First-principles data

Ti 4-atom cluster on α-cristobalite SiO$_{2}$(101) with 4.9 F per square nanometre / r²SCAN+rVV10 (remark: this method missed its lab check; reactions weren't searched for, so a lower one may exist) / energy of the surface-bond-breaking configuration relative to the lowest-energy intact configuration -2.20 eV